Simulation summary

CuInP₂S₆-type monolayer CuInP₂S₆, at +2% biaxial strain, in a form with the mobile ion in the middle plane, moved towards the phosphorus, on the polar form's lattice by r²SCAN+rVV10 (remark: not checked against measurements) => energy relative to the polar form 290.24 meV per 10-atom cell